Simulation summary

r2SCAN+SOC gives NaRhF4 in P2_1/c, no. 14 a valence spin splitting of 0.00 meV, a valence spin splitting coefficient α of 0.00 eV Å, a conduction spin splitting of 0.00 meV and a conduction spin splitting coefficient α of 0.00 eV Å.

r²SCAN predicts that CaRh4B4 in P4_2/n, no. 86 has a states at the Fermi level of 0.38 per eV per atom.

In the lab, Sr2Sb2O7 (Imma) shows a band gap of 4.0 eV (weberite). r²SCAN gives weberite strontium pyroantimonate a r2SCAN gap without the coupling of 2.30 eV.

r²SCAN predicts that ErCo4B4 in P42/nmc has a mean Bader basin volume (Er) of 12.7 Å³, a mean Bader basin volume (Co) of 10.1 Å³ and a mean Bader basin volume (B) of 8.1 Å³.